{"compound": "a-InGaO (In:Ga = 3:1)", "system": "O atom (bonded to 2 In and 1 Ga at 1.82 to 2.14 Å), defect-free, quenched sample 5", "method": "HSE06 on r2SCAN geometries", "remark": "such values missed their lab check; a learned potential made the glass", "¹⁷O C_Q [MHz]": 4.18}
{"compound": "gaseous SiEtF2", "system": "name: ethyldifluorosilicon", "method": "binary-encounter-Bethe (BEB) theory on G0W0 levels//ωB97X-D3(BJ)", "remark": "this method missed its lab check", "peak value of the total electron ionisation cross-section Q_ion [Å²]": 10.7}
{"compound": "Sn on Ga's site with added H near the interface of amorphous Al2O3 on β-Ga2O3(-201)", "system": "7.0 Å into the β-Ga2O3 from interface 1", "method": "DFT (r2SCAN)", "remark": "one site in one model; its depth differs with its charge; not checked against measurements", "binding energy (positive if bound) relative to a free H atom (Fermi level at the VBM of β-Ga2O3) [eV]": 3.99, "binding energy (positive if bound) relative to a free H atom (Fermi level at mid-gap of β-Ga2O3) [eV]": 2.48, "binding energy (positive if bound) relative to a free H atom (Fermi level at the CBM of β-Ga2O3) [eV]": 0.97}
{"compound": "β-Ga2O3", "space_group": "#12", "system": "Pt-for-Ga substitution, charge 0, spin 1/2, on the Ga site with 6 O at a mean 2.00 Å, about C1 symmetry, nucleus: O with 2 Ga at 1.81 to 1.89 Å and 1 Pt at 2.23 Å, 2.23 Å from the atom with the most spin", "method": "r2SCAN on HSE06 geometries", "remark": "in a test radical the isotropic part was over 25% off the all-electron value", "¹⁷O hyperfine coupling (Axx + Ayy + Azz)/3 [MHz]": -123, "¹⁷O anisotropic hfi parameter (A∥ − a)/2 [MHz]": -26.7}
{"compound": "HfO4Zr", "space_group": "#7", "system": "Mg–H complex (Mg_Hf–H_i), net spin 1 μB at charge +2 and 0 μB at charge +1, in a metastable form at charge +1", "method": "hybrid DFT (HSE06)", "remark": "such values missed their lab check", "effective phonon energy ħΩ in charge state +2, along the +2/+1 configuration coordinate [meV]": 30, "E_rel (q = +1, from the q = +2 geometry) [eV]": 1.37, "Huang–Rhys factor S for relaxation in charge state +1 from the geometry of charge state +2": 36, "effective phonon energy ħΩ in charge state +1, along the +2/+1 configuration coordinate [meV]": 33, "PL band width W(0 K) for electron capture by the +2 state [eV]": 0.56}
{"compound": "fully NH-covered TiN(111), with NH on the N sites that continue the bulk lattice", "system": "surface N atom (bonded to H and 3 Ti, and to Hf of the adsorbate; donating an H bond to I; 0.1 Å above the adsorbate-free surface's top heavy atom; one of 3 alike) beside intact adsorbed HfI4, coverage 1.08 per nm²", "method": "r2SCAN+rVV10", "remark": "an idealized termination", "bond distance R(N–H) [angstrom]": 1.03, "N-Ti bond length (min) [angstrom]": 2.06, "longest N–Ti bond [angstrom]": 2.19, "d(N–Hf_ads) [angstrom]": 2.34, "H···I distance of the donated hydrogen bond [angstrom]": 2.58}
{"compound": "zinc blende ZnO with Li on 16.7% of the cation sites and Sc on 16.7% of the cation sites", "system": "stress-free, one quasi-random Zn32Li8Sc8O48 cell", "method": "r2SCAN+rVV10", "remark": "not checked against measurements", "a-axis lattice parameter [angstrom]": 4.556}
{"compound": "amorphous In-Ga-Zn oxide (In:Ga:Zn = 2:3:1)", "system": "O atom (bonded to 2 In and 1 Ga; 2.61 Å from the defect) at an O vacancy holding one H (charge -1; as H on metal; the missing O was bonded to 2 In and 2 Ga; nearest metals In at 1.6 Å, In at 2.1 Å, Ga at 2.2 Å, Ga at 2.3 Å and Zn at 3.4 Å)", "method": "DFT (r2SCAN)", "remark": "such values missed their lab check; a learned potential made the glass; metals trap two of the electrons, and in HSE06 such forms are almost never as stable as charge +1", "¹⁷O C_Q [MHz]": 4.31, "quadrupolar asymmetry": 0.80}
{"compound": "hydroxylated monoclinic HfO2(-111), with 2.3 terminal OH and 2.3 bridging OH per nm²", "system": "loss peak (mostly the O-H stretch of OH bonded to Hf) in the infrared difference spectrum (after less before, reacting groups only, field normal to the surface, 20 cm-1 line width) of the step O-H* + Ru(EtCp)(dmpd) → O-Ru(EtCp)* + Hdmpd (dmpd = 2,4-dimethylpentadienyl), 1.3 nm² cell", "method": "r2SCAN+rVV10", "remark": "not checked against measurements; the product may have lower forms", "equivalent single-line IR intensity of the bleach (peak-height basis, per cell) [km/mol]": 13}
{"compound": "hexagonal La2O3", "space_group": "#164", "system": "F–N complex (F_O–N_O), charge 0, at a 6-fold site of O and a 4-fold site of O, Cs symmetry, atom: the defect's N, with 4 La as neighbours", "method": "DFT (r2SCAN)", "Einstein wavenumber ν̃_E in the stiffest direction with the remaining atoms held fixed [cm^-1]": 499, "single-atom vibrational frequency along the axis of intermediate stiffness with all other atoms frozen [cm^-1]": 476, "Einstein wavenumber along the softest principal axis (all other atoms fixed) [cm^-1]": 408}
{"compound": "GaN(0001) with 75 % Cl coverage relative to top-layer Ga", "system": "ligand transfer Cl* + Zn(C2H5)2 → C2H5* + ZnCl(C2H5), which hands C2H5 to a top Ga atom (originally bonded to 3 N and 2 Cl), 1.05 nm² cell", "method": "r2SCAN+rVV10", "remark": "not checked against measurements; other bonds change too; the polar slab has an unscreened field", "reaction energy from the separated reactants to the separated products [eV]": -0.38, "E_des(product) [eV]": 0.38}
{"compound": "O vacancy in the vicinity of the a-HfO2/a-La2O3 interface", "system": "1.2 Å into the amorphous HfO2 from interface 2, at a site bonded to 3 Hf + 1 La", "method": "hybrid DFT (HSE06)", "remark": "one site in one model; a metastable level; the glass itself may hold the carrier; this method missed its lab check; includes rebonding", "vertical charge transition level above the VBM of amorphous La2O3 (charge +1 → 0) [eV]": 4.77, "relaxation energy after the vertical transition from charge +1 to 0 [eV]": 0.91, "vertical charge transition level above the VBM of amorphous La2O3 (charge 0 → +1) [eV]": 2.67, "relaxation energy after the vertical transition from charge 0 to +1 [eV]": 1.19, "ΔQ between the relaxed geometries of charge states +1 and 0 [amu^½ Å]": 17.3}
{"compound": "a-GaZnO (Ga:Zn = 1:1)", "system": "O atom (bonded to 3 Ga and 1 Zn; to 2 Ga and 1 Zn without the defect; 3.58 Å from the defect) at an O vacancy (charge +2; the missing O was bonded to 2 Ga and 2 Zn; nearest metals Ga at 1.9 Å, Zn at 2.2 Å, Zn at 2.3 Å, Ga at 3.3 Å and Zn at 3.6 Å)", "method": "DFT (r2SCAN)", "remark": "such values missed their lab check; a learned potential made the glass; includes a lasting rearrangement of the glass", "¹⁷O C_Q [MHz]": -0.96, "quadrupolar asymmetry": 0.80}
{"compound": "MgZnO2 (Pmc21) with Ta on 6.25% of the Zn sites (1.3×10²¹ cm⁻³)", "system": "ordered alloy, periodic array of neutral dopants, at the undoped r2SCAN lattice, site symmetry m, no spin-orbit coupling", "method": "HSE06 on r2SCAN geometries", "remark": "not checked against measurements; another form is close in energy, and other methods may prefer it; its carriers are neither clearly free nor bound", "zone-folding-corrected conduction-band group velocity relative to the undoped band's, at the Fermi level that one electron per dopant would give": 0.84, "fraction of spectral weight remaining in the unfolded conduction band at the one-electron-per-dopant filling level [%]": 67, "fraction of conduction-band weight on tantalum at the level one electron per dopant would fill to [%]": 13, "replaced-atom character of the undoped conduction band at the energy corresponding to a filling of one electron per dopant [%]": 1.9}
{"compound": "Mo(N(CH3)2)4 adsorbed on Si-terminated tetragonal MoSi2(112) precovered with 4.8 I per nm²", "system": "1.65 nm² cell", "method": "rev-vdW-DF2", "remark": "this method missed its lab check on clean surfaces; includes a transfer of charge that depends on the cell, and is probably overstated; an adsorbed state may be short-lived; it binds differently on the clean surface", "adsorption energy difference from the bare surface (positive if weaker) [eV]": 1.56}
{"compound": "SiO2 on the polar faces of GaN", "system": "Si atom (bonded to 3 O at 1.60 to 1.66 Å and 1 N at 1.78 Å; 2.4 Å from the defect's centre; 1.1 Å into the amorphous SiO2 from the interface at the N face (000-1) of GaN) at an O vacancy (charge +2; 1.3 Å into the amorphous SiO2 from the interface at the N face (000-1) of GaN) in a stack", "method": "HSE06 ΔSCF", "remark": "atoms' shifts narrowly missed their lab check; one small model of the interface; includes a wider rearrangement of the stack; the frozen core made Si's shifts 12% too large in test molecules", "Si 2p core-level shift (CLS) referenced to the same atom in the defect-free cell [eV]": 1.83}